Calculated properties

| crystal | space group | case | method | remark | surface energy per unit area [J/m2] |
|---|---|---|---|---|---|
| MgScCu₂(110) slab | Fm3̄m, No. 225 | film thickness 6.7 Å | TM | doubtful: it includes the strain energy of another functional's geometry | 1.53 |
| TiNbGe(101) slab | P4/nmm, No. 129 | film thickness 9.7 Å | DFT-r2SCAN | - | 2.52 |